First-principles data

[r2SCAN+rVV10] CuCd2GaSe4 (space group I-4): bulk modulus = 63 GPa
[r²SCAN] Cu2Al2Se3S (space group C2): net moment = 0.00 μB/atom
[RPBE] La3RhSe2 (space group I4/mmm), (001)-oriented surface: adsorption energy of N by RPBE = 0.89 eV
[r²SCAN] Rb3NaW2O8 (space group P-3m1): volume = 18.5 Å³/atom
[r2SCAN+rVV10] Cu2InGaS4 (space group I-42m): volume = 19.6 Å³/atom
[r²SCAN] Li2LaCu9 (space group P4/mbm), (221)-oriented surface: adsorption energy of H by r2SCAN = -0.54 eV, adsorption energy of S by r2SCAN = -2.53 eV, adsorption energy of H less that of S by r2SCAN = 1.99 eV
[rev-vdW-DF2] BiOS (space group Cmce): volume = 18.4 Å³/atom
[the study of doping limits (r2SCAN+rVV10, against HSE06's band edges)] ScInS3 (space group Cmc21): n-type doping limit below the conduction-band bottom = 0.17 eV
[HSE06+D3] YSbSe3 (space group P21/m): net moment = 0.00 μB/atom
[r²SCAN] ordered Mg0.25Zn0.75O (space group Pm-3m): net moment = 0.00 μB/atom
[r²SCAN] cotunnite-type BaCl2: density = 3.89 g/cm³, energy above competing phases = -2876 meV/atom, cohesive energy = 4.49 eV/atom; vs measured: density 3.9 g/cm³ (given as relative density), cohesive energy 4.51 eV per atom
[r2SCAN+rVV10] Zr3WN6 (space group Cmc21): bulk modulus = 195 GPa
[r2SCAN+rVV10] BaY2O2 (space group I4/mmm): computed band gap = 0.00 eV
[r2SCAN+rVV10] Hf5Sn4 (space group P63/mcm): net moment = 0.00 μB/atom
[r²SCAN] KBiSe2 (space group R-3m): density = 5.51 g/cm³, energy above competing phases = -59 meV/atom, cohesive energy = 2.97 eV/atom
[HSE06] Tl2B2Se7 (space group C2/c): computed band gap = 2.13 eV
[optB86b-vdW] Bi3Te4 (space group R-3m): volume = 34.3 Å³/atom
[r²SCAN] Nb6RuZn (space group Pm-3), (201)-oriented surface: surface energy = 2.66 J/m2
[GGA-PBEsol] La8Hf15Ir16Cu (space group P-4m2): volume = 21.6 Å³/atom
[HSE06 with spin-orbit coupling where it matters, averaged at 300 K, over all directions] LaCuSe2 (space group P21/c): mean hole mass in HSE06 = 0.44 mₑ
[r2SCAN+rVV10] Zr4GaC2 (space group Cmcm): density = 6.64 g/cm³, energy above competing phases = 30 meV/atom, cohesive energy = 6.90 eV/atom, states at Fermi level = 0.46 per eV per atom
[r2SCAN+rVV10] Cd2In2S5 (space group R3m): density = 4.68 g/cm³, energy above competing phases = 106 meV/atom, cohesive energy = 3.30 eV/atom
[r²SCAN] cubic CdS (space group F-43m), (100)-oriented surface: surface energy = 0.62 J/m2
[HSE06] BaCaGa4O8 (space group Imm2): computed least direct gap = 4.92 eV, computed band gap with spin-orbit coupling = 4.91 eV, density = 4.93 g/cm³, energy above competing phases = -8 meV/atom